We ran RPBE//r2SCAN+rVV10 on HCl-covered Si(100), 5.1 molecules/nm² adsorbed on the clean p(2×2) buckled-dimer reconstruction (surface unit cell of 1.18 nm²) (remark: a rebuilt layer, which a real surface needn't reach; r2SCAN+rVV10 missed its lab check on level shifts) and found that its change in the vacuum level from the unmodified surface, with potentials aligned deep in the slab is 0.49 eV.
We ran rev-vdW-DF2 on Ni grown pseudomorphically on Au(100) (remark: the same calculation in r2SCAN+rVV10 missed its lab check on wetting; the program warned about an electronic state) and found that its Eb(1 ML) = (E_slab + N E_atom − EML/slab)/N is 3.92 eV.
When the gas-phase dissociative electron attachment e⁻ + InMe2(OAc) → InMe(OAc) + CH3⁻ is calculated with r2SCAN-D4//ωB97X-D3(BJ) (remark: not checked against measurements), the thermodynamic threshold (T = 0 K) is 2.62 eV.
We ran PBE0-D3(BJ)/SMD//B3LYP-D4 on the aqueous reaction HCl + Zr(OH)3(NHZr(OH)3) → Zr(OH)3(NH2) + ZrCl(OH)3 (undissociated molecules at 1 mol/L in pure water, no explicit solvent) (remark: checked against only a few measurements) and found that its Gibbs free energy of reaction at 25 °C is -115.6 kJ mol⁻¹.